the product complex of the gas-phase reaction Hf(CH3O)(MeCp)2(CH3) + Si(OH)(NH2)3 → Hf(OSi(NH2)3)(CH3O)(MeCp)(CH3) + MeCpH, singlet; second reactant: a molecular model of a silanol on nitride; surface modeled: silicon nitride; MeCpH: 1-methylcyclopentadiene; ωB97M-V//ωB97X-D3(BJ) (remark: not checked against measurements); ΔH(298 K) relative to separated reactants -51.0 kJ/mol
baddeleyite-type hafnium oxide, Mo_{i} defect, ground-state structure at each charge state q; DD-r2SCAN (remark: the spin is unsure; not checked against measurements); lowest eigenvalue of the elastic dipole tensor in charge state 0 (positive for lattice expansion) 12.6 eV; P2 (q = 0), elastic dipole tensor eigenvalue with P1 ≤ P2 ≤ P3 (positive for expansion) 17.8 eV; highest principal component of the elastic dipole tensor, P_max (charge state 0, positive for expansion of the host) 27.4 eV
alpha-quartz SiO2 [P3221], Se on O's site, charge +1, spin 1/2, about C1 symmetry, nucleus: O with 2 Si at 1.62 Å, 2.88 Å from the atom with the most spin; PBEsol on HSE06 geometries; ¹⁷O A_iso -11.0 MHz; anisotropic ¹⁷O hyperfine coupling constant b (A∥ = a + 2b) -5.36 MHz; ¹⁷O quadrupole coupling constant -5.00 MHz; integrated spin magnetization in the atom's Voronoi volume 0.036 electrons
a-Ga-Zn-O (cation ratio Ga:Zn = 1:2), Ga atom (bonded to 4 O; 3.46 Å from the defect) at an O vacancy (charge 0; the missing O was bonded to 1 Ga and 2 Zn; nearest metals Zn at 1.4 Å, Ga at 1.5 Å, Zn at 2.2 Å, Ga at 3.2 Å and Ga at 3.5 Å); r²SCAN (remark: not checked against measurements; a learned potential made the glass; with the core hole its sign may differ); initial-state Ga 1s binding energy relative to the average for gallium in the defect-free film -0.02 eV; initial-state contribution to the Ga 1s binding energy shift, referenced to the same atom with no defect present -0.07 eV
an adatom of W on free-standing monolayer 2H-WS2; r2SCAN+rVV10 (remark: the same atoms are lower as another defect; such values missed their lab check); donor level (+/0) above Ev 0.54 eV; donor level (+/0) below Ec 1.43 eV; ε(+1/0) vs. vacuum -5.41 eV; acceptor level (0/-) above Ev 1.87 eV; acceptor level (0/-) below Ec 0.11 eV; ε(0/-1) vs. vacuum -4.09 eV
m-zirconia, N_{i} defect, charge state +2, C1 symmetry; HSE06 at r2SCAN's lattice; mean N–O distance (defect N to 2 O neighbours) 1.348 angstrom
InGaZnO4 (amorphous, quench rate = 3 K/ps), O atom (bonded to 1 In, 1 Ga and 1 Zn; 3.84 Å from the defect) at interstitial H (charge -1; as a hydroxyl; nearest metals Ga at 2.4 Å, Zn at 2.5 Å, Zn at 2.6 Å, In at 2.7 Å and In at 2.8 Å); r²SCAN (remark: not checked against measurements; a learned potential made the glass; metals trap two of the electrons, and in HSE06 such forms are almost never as stable as charge +1; includes a lasting rearrangement of the glass; without the cell's charged background, about 0.2 eV higher per unit of positive charge; with the core hole its sign may differ); initial-state O 1s binding energy relative to the average for oxygen in the defect-free film -0.33 eV; initial-state contribution to the O 1s binding energy shift, referenced to the same atom with no defect present -0.10 eV
the first intermediate in the aqueous cleavage of the Si-Ge bond of SiH(GeH3)2-GeH3 (a cluster model of SiGe) by HF2⁻, 3 further explicit waters, etchant at 1 mol/L, associative path; at this point: adduct; ωB97M-V/SMD//B3LYP-D4; Wiberg bond index of the Si–Ge bond to the leaving group 0.96; central Si atomic charge (IAO) 0.49 e; partial charge on the leaving germanium from intrinsic atomic orbital analysis 0.18 e; Si-F Wiberg bond order (new bond) 0.30
the aqueous cleavage of the Ga-N bond of [Ga(OH)3-NH2]⁻ (a cluster model of GaN in an alkali) by water, 3 further explicit waters, in pure water, hydrolysis; ωB97M-V/C-PCM//B3LYP-D4 (remark: this method missed its lab check; the metal has fewer neighbors than in many solids, so may react far more easily than its film; the metal may hold too few waters; ωB97M-V's barriers on metals are below measured ones); overall free-energy barrier ΔG‡ (25 °C, largest climb from the reactants or any earlier minimum) 0.0 kJ/mol; decadic logarithm of the Eyring–Polanyi rate per bond in s⁻¹ at 25 °C in neat water 12.8
OH_ads → H_ads + O_ads on NiSi2(111), Si-terminated; RPBE//rev-vdW-DF2; reaction barrier measured from the adsorbed reactant 1.63 eV
elementary step AlH(CH3)2* → AlH(CH3)* + CH3* over the Al/Sc termination of Al3Sc(111) after deposition of 16.4 Al atoms per nm², 1.16 nm² of surface per periodic cell; rev-vdW-DF2 (remark: this method puts whole depositions too far uphill; the surface itself rearranges; the layer rearranges into a lower form than its reference; an adsorbed state may be short-lived); reaction energy with each species adsorbed separately -0.23 eV
cubic yttrium oxide [Ia-3], F_{O} defect, charge 0, spin 1/2, about C1 symmetry, nucleus: Y with 6 O at 2.24 to 2.37 Å, 3.67 Å from the atom with the most spin; r2SCAN on HSE06 geometries (remark: hardly checked against measurements for such a metal; this charge is never the stable one; the orbital term is left out, and may be large; the isotropic part lacks core polarization); isotropic hyperfine constant a of yttrium-89 -18.5 MHz; A_dip(⁸⁹Y) (A∥ = A_iso + 2A_dip) -2.92 MHz